formula & space group & case & method & remark & result & observed \\
\hline
HgCdO2 & C2/m & - & r2SCANh, of the electrons alone, at long wavelengths & - & birefringence 0.334; refractive index 2.184 & - \\
sodium lead oxide (NaPb3O6) & No. 146 & - & vdW-DF-cx & - & net magnetic moment 0.00 μB per atom & - \\
10H-zinc sulfide & - & - & DFT (r2SCAN) & - & lattice thermal conductivity along a at 300 K by the Boltzmann equation in r2SCAN 30.19 W/(m K); lattice thermal conductivity along b at 300 K by the Boltzmann equation in r2SCAN 30.19 W/(m K); lattice thermal conductivity along c at 300 K by the Boltzmann equation in r2SCAN 22.91 W/(m K); free path beyond which half of the heat is carried at 300 K by the Boltzmann equation in r2SCAN 321.3 nm; mean lattice thermal conductivity with one isotope of each element at 300 K by the Boltzmann equation in r2SCAN 30.40 W/(m K); share of the heat-carrying phonons' scattering that is by four-phonon collisions at 300 K by the Boltzmann equation in r2SCAN 17.7 % & ZnS (cubic, F-43m): thermal conductivity = 27 W/(m K) (single crystal, undoped); ZnS (wurtzite, P63mc): thermal conductivity = 27 W/(m K) (in the basal plane) \\
thallium iron fluoride (TlFeF6) & No. 148 & - & DFT (r2SCAN) & - & volume 13.9 Å³ per atom & - \\
MgCrP2O7 & C2 & - & r2SCAN+U & - & bulk modulus 121 GPa & - \\
lanthanum tantalum oxide (LaTa3O9) & No. 11 & (10-1) facet & DFT (r2SCAN) & - & ionization potential 6.99 eV & - \\
zinc aluminum oxide (Zn2Al2O5) & No. 160 & - & hybrid DFT (HSE06) & - & computed band gap 3.98 eV & - \\
Zr3GeO & No. 63 & - & DFT (r2SCAN) & - & width of the hyperbolic range of photon energy 0.00 eV; chroma C* 7; lightness L* 77; redness a* -4; yellowness b* 6; least plasma energy over polarisations 2.03 eV & - \\
strontium bismuth telluride (SrBi2Te4) & No. 166 & - & DFT (PBEsol) & - & bulk modulus 33 GPa & - \\
copper magnesium tin sulfide & No. 121 & - & r2SCAN, of the electrons alone, at long wavelengths & - & birefringence 0.177; refractive index 2.772 & - \\
beryllium gallium oxide (BeGa2O4) & No. 62 & - & r2SCAN+U & - & net magnetic moment 0.00 μB per atom & - \\
Cu3AsS4 & No. 215 & - & HSE06, of the electrons alone, at long wavelengths & - & birefringence 0.000; refractive index 2.960 & Cu3AsS4 (enargite, Pmn21): refractive index = 3.089 (middle principal value) \\
β-cadmium indium selenide (100) & No. 82 & - & r2SCAN+rVV10 & - & surface energy 0.61 J/m² & - \\
sodium manganese sulfide (Na2MnS2) & No. 72 & - & Boltzmann equation in r2SCAN+rVV10 & without scattering by spins & ratio of the best direction's lattice thermal conductivity to the worst's at 300 K by the Boltzmann equation in r2SCAN 1.56; lattice thermal conductivity in its worst direction at 300 K by the Boltzmann equation in r2SCAN 1.52 W/(m K); mean lattice thermal conductivity in r2SCAN with dispersion forces at 300 K 2.03 W/(m K) & - \\
cesium lanthanum sulfide (CsLaS2) & No. 166 & (0001) facet & DFT (r2SCAN) & - & surface energy 0.40 J/m² & - \\
Sc4O4SeS2 & No. 7 & - & DFT (r2SCAN) & - & formation energy -2.95 eV per atom & - \\